| Formula | Theory | Remark | hcp-hollow energy minus fcc-hollow energy [eV] |
|---|---|---|---|
| single Ru adatom on one pseudomorphic layer of Rh grown on Ir(111) | r²SCAN+rVV10 | the program warned about an electronic state; the added element's arrangement is assumed | -0.073 |
| single adsorbed copper atom on (0001)-oriented ruthenium strained 1.5% in biaxial tension | r²SCAN+rVV10 | the program warned about an electronic state | -0.060 |